Simulation summary

| crystal | symmetry | case | theory | remark | result |
|---|---|---|---|---|---|
| chalcopyrite zinc tin antimonide | - | - | r²SCAN+rVV10 | - | theoretical HOMO-LUMO gap 0.170 eV |
| In6N5As | Cm | V_In^{0} center (site 1 of 4), cell size N_atoms = 36 | PBEsol | - | theoretical HOMO-LUMO gap 0.000 eV |
| K2Cr3O10 | P2_1/c | V_O^{0} center (site 4 of 10), cell size N_atoms = 60 | HSE06 | - | theoretical HOMO-LUMO gap 1.805 eV; net spin magnetisation per cell 2 μB; highest spin moment of any atom 0.865 μB |
| calcium metavanadate | C2/m | Ti_V center, 1/6 substitution | DD-PBE0 | - | theoretical HOMO-LUMO gap 2.860 eV; net spin magnetisation per cell 1 μB; highest spin moment of any atom 0.584 μB |
| GeAs2Te4 | R-3m | Re_Ge center, 1/4 substitution | OFR2 | doubtful: the moment doesn't fit the electron count, so bands are partly filled on this k-mesh | theoretical HOMO-LUMO gap 0.000 eV |
| Cd2GeAs4 | Pnma | Tl substituting for Ge, 1 in 4 | PBEsol | doubtful | theoretical HOMO-LUMO gap 0.000 eV |
| Nb2Se | - | W_Nb center (13-fold site) in a sheet, 1/16 substitution | HSE06 | - | theoretical HOMO-LUMO gap 0.000 eV |
| hexagonal chromium disilicide | - | Lu_Cr center, 1/9 substitution | PBEsol | - | theoretical HOMO-LUMO gap 0.000 eV |
| Ge7Si9 | Cm | As substituting for Si (site 9 of 9), 1 in 27 | MS-PBEl | - | theoretical HOMO-LUMO gap 0.000 eV |
| CdZn7S8 | Pm | Al_Zn center (site 4 of 7), 1/14 substitution | HSE06 | - | theoretical HOMO-LUMO gap 0.000 eV |
| Sn2As2Te5 | P-3m1 | P substituting for Te (next to 3 As and 3 Sn), 1 in 20 | r²SCAN+rVV10 | - | theoretical HOMO-LUMO gap 0.000 eV |
| Sr3Ga3Ge2NbO14 | P321 | Co_Ga center, 1/6 substitution | HSE06 | doubtful: two programs disagree under PBEsol | theoretical HOMO-LUMO gap 3.638 eV; net spin magnetisation per cell 4 μB; highest spin moment of any atom 3.066 μB |
| Ca4Te3Se | Pm-3m | V_Te^{0} center, cell size N_atoms = 32 | evGW@r²SCAN | - | theoretical HOMO-LUMO gap 1.890 eV |
| ZnIn6SiN8 | P-42m | - | LDA | - | theoretical HOMO-LUMO gap 0.080 eV |
| K2Li2SSe | P4mm | N_S center, 1/4 substitution | r2SCAN | - | theoretical HOMO-LUMO gap 1.146 eV |
| Pb3SnSSe3 | Pmm2 | As_Se center (site 2 of 3), 1/12 substitution | LDA | - | theoretical HOMO-LUMO gap 0.000 eV |
| cuprite (red copper oxide) | - | Ge_Cu center, Ge doping level: 6.25% | HSE06 | - | theoretical HOMO-LUMO gap 0.000 eV |
| Sn3Ge7Si6 | R3m | Si_Ge^{0} center (site 4 of 7), cell size N_atoms = 48 | vdW-DF2 | - | theoretical HOMO-LUMO gap 0.000 eV |
| Ga3AlBAs5 | Cm | Fe_Ga center (site 2 of 3), 1/15 substitution | PBEsol | doubtful: the moment doesn't fit the electron count, so bands are partly filled on this k-mesh | theoretical HOMO-LUMO gap 0.000 eV |
| antiperovskite Ti3InN | - | Al_In center, 1/8 substitution | PBEsol | - | theoretical HOMO-LUMO gap 0.000 eV |
| In6NPAs4 | Pm | - | HSE06 | - | theoretical HOMO-LUMO gap 0.000 eV |
| Sn3SeTe2 | P-3m1 | S_Se center, 1/4 substitution | PBEsol | - | theoretical HOMO-LUMO gap 0.000 eV |
| ZnN6 | C2 | Si substituting for N (site 6 of 8), 1 in 48 | r²SCAN+D3(BJ)-ATM | - | theoretical HOMO-LUMO gap 1.335 eV |
| In8As3Sb5 | R3m | - | r2SCAN | - | theoretical HOMO-LUMO gap 0.000 eV |
| Sr4Bi2O | P2_1/m | - | vdW-DF3-opt2 | - | theoretical HOMO-LUMO gap 0.049 eV |
| MnBiS2Br | C2/m | V_Mn^{0} center (next to 4 Br and 2 S), cell size N_atoms = 30 | LDA | not the ground state | theoretical HOMO-LUMO gap 0.000 eV |
| ZrI2Cl | Amm2 | I_Cl^{0} center, cell size N_atoms = 32 | HSE06+D3(BJ) | - | theoretical HOMO-LUMO gap 0.791 eV |
| Al4As3Sb | I2_12_12_1 | V_Sb^{0} center, cell size N_atoms = 32 | r²SCAN+D4 | - | theoretical HOMO-LUMO gap 0.000 eV |
| InGa4Al2As7 | R3m | V_As^{0} center (site 2 of 7), cell size N_atoms = 42 | PBEsol | - | theoretical HOMO-LUMO gap 0.000 eV |
| C3N | Cmmm | S_N center, S doping level: 25% | r²SCAN+D3(BJ) | - | theoretical HOMO-LUMO gap 0.000 eV |
| chalcopyrite cadmium silicon diarsenide | - | Bi_Cd center, 1/8 substitution | PBEsol+D3 | - | theoretical HOMO-LUMO gap 0.000 eV |
| Na4H12N8C8O11F | Cm | - | HISS | - | theoretical HOMO-LUMO gap 2.924 eV; highest spin moment of any atom 0.422 μB |